Simulation summary

crystal, symmetry, system, theory, remark, result
amorphous InGaZnO4, -, "In atom (bonded to 5 O at 2.06 to 2.22 Å), defect-free, quenched sample 2", r2SCAN with semicore states, "such values missed their lab check, which had only other elements; a learned potential made the glass", ¹¹⁵In NQCC (C_Q) -178 MHz
B-tantala, -, point defect Mo_Ta, DD-RSH-CAM, -, luminescence band width at room temperature for capture of a hole by the defect with charge 0 0.77 eV
amorphous SiO2 surface with OH at an areal density of 4.1 nm⁻², -, "N atom (in C6H20AlN3; bonded to H, 2 C and Al; donating an H bond to O) of reacted Al(NMe2)3 (turned into C6H20AlN3 (with H2 from the slab, on O)), at a coverage of 0.69/nm²", r2SCAN ΔSCF on r2SCAN+rVV10 geometries, "not checked against measurements; one small patch, and a learned potential made the glass; the surface is metastable, as it has a lower form; other products may be lower", N 1s ΔBE vs. N bonded to 2 C and Al in the gas-phase TDMAA monomer 2.62 eV; initial-state part of the N 1s shift (relative to N bonded to 2 C and Al in gaseous Al(NMe2)3) 2.92 eV; final-state (screening) part of the N 1s shift (relative to N bonded to 2 C and Al in gaseous Al(NMe2)3) -0.30 eV
otherwise H-passivated 4H-SiC(000-1) surface with bilayer-high steps, -, "reaction SiH2Cl* + H* → SiH2* + HCl(g) (elimination from an adsorbed fragment; the group's Cl leaves with the other site's H, and its Si atom bonds to that site) at two neighbouring atoms of a step's edge (Si-SiH2Cl and Si-H), 2.62 nm² simulation cell", RPBE//r2SCAN+rVV10, not checked against measurements, activation energy barrier (Ea) 2.48 eV; reverse activation energy from the adsorbed products 0.58 eV
Si–O bond cleavage in Si(OH)3-OSiH3 (a cluster model of SiO2) by HF in aqueous solution, -, "plus 6 explicit H2O, etchant conc. 1 M, proceeding associatively", ωB97M-V/SMD//B3LYP-D4, this method missed its lab check, Eel(product complex) − Eel(separated reactants) -59.5 kJ mol⁻¹
gaseous FeMe2⁻, -, "quartet, anion of: dimethyliron", ωB97X-D3(BJ), -, Fe(center)–C(ligand) distance 2.060 angstrom; angle C-Fe-C 179 deg
AlN2Ti, No. 141, -, r2SCAN+rVV10 on rescaled r2SCAN geometries, -, formation energy from the elements -1.63 eV per atom
gaseous MoBr2(CO)3⁺, -, cation of: dibromotricarbonylmolybdenum, ωB97M-V//ωB97X-D3(BJ), -, ground-state 2S + 1 value 2
sapphire (aluminum oxide), -, "point defect H_i, defects of charge -1 at 1×10²⁰ cm⁻³, no scattering by free electrons or holes, mean over crystal directions", HSE06 (partly with r2SCAN force constants) + T-matrix and Boltzmann transport, the same calculation in r2SCAN missed its lab check on dopants that give free carriers; the defect's scattering is probably a little low, lattice thermal conductivity reduction at room temperature 14 %; excess thermal resistivity at room temperature 4.3 m K/kW
the gas-phase dissociative electron attachment e⁻ + ZnMe(SH) → Zn(SH)⁻ + CH3, -, -, ωB97M-V//ωB97X-D3(BJ), not checked against measurements, minimum energy thermochemically required for the reaction at 0 K 1.40 eV
Mo(s) formation from MoF6(g) and 3 HCOOH(g) with 3 CO2(g) and 6 HF(g) as by-products, -, -, ωB97M-V with measured sublimation enthalpies, this method missed its lab check, enthalpy of reaction at 298 K -0.84 eV
monoclinic HfO2, P21/c, "interstitial Hf, charge +1, spin 1/2, about C1 symmetry, nucleus: O with 4 Hf at 2.11 to 2.25 Å, 3.35 Å from the atom with the most spin", DFT-HSE06, -, ¹⁷O principal hyperfine coupling constant (smallest in magnitude) -11.4 MHz; ¹⁷O principal hyperfine coupling constant (middle by magnitude) -11.6 MHz; largest-magnitude principal value of the ¹⁷O hyperfine tensor -21.3 MHz; core contribution to the ¹⁷O Fermi contact term 2.02 MHz
gas-phase reaction W((CH3)3CN)2(N(CH3)2)2 → W(CH3C(CH3)N)((CH3)3CN)(N(CH3)2)2 + CH3, -, -, rev-vdW-DF2//PBE0-D3(BJ), not checked against measurements, ΔrH(298 K) 279.9 kJ mol⁻¹
gaseous TiCl4(NH3), -, name: amminetetrachlorotitanium, ωB97M-V//ωB97X-D3(BJ), -, chlorine 3p content of the orbital vacated by vertical electron removal 98 %; root-mean-square (RMS) radius of the orbital from which the electron is removed in vertical ionization 2.1 angstrom
gas-phase dissociation MoCl2(NCMe)⁻ → MoCl2⁻ + MeCN, -, NCMe: acetonitrile, ωB97M-V//ωB97X-D3(BJ), not checked against measurements; a ground state's spin is unsure, fragmentation energy at 0 K 1.02 eV
arsenic selenide, No. 12, point defect Ni_i, r2SCAN+rVV10 with HSE06 band edges, a lower state may be missing; less sure for a partly filled d or f shell; a charge may not be stable; this method missed its lab check, trap level Et − Ev (+2/+1) 0.29 eV; trap depth Ec − Et (+2/+1) 0.77 eV; trap level Et − Ev (+1/0) 0.39 eV; trap depth Ec − Et (+1/0) 0.67 eV